According to r2SCAN meta-GGA, ordered Na₀.₅Li₀.₅ZnBi in #164 (temperature: 300) has an undoped Seebeck coefficient at 300 K on which both scattering models agree of 0 μV K⁻¹.